{"formula": "alpha-zinc orthovanadate", "case": "Ga substituting for Zn (site 1 of 2), 1 out of 6", "xc": "PBE+U", "cell spin magnetic moment [Bohr magnetons]": 1, "maximum local spin moment [Bohr magnetons]": 0.445}